{"formula": "C4H8O2", "sg": "P-1", "xc": "r2SCAN+rVV10 shifted to the HSE06 gap", "refractive index for 589 nm light polarised at an angle of 3° to the b-axis": 1.48, "refractive index n for 589 nm light polarised at 31° to the c axis": 1.57, "n(589 nm) at 31° from the a axis": 1.58}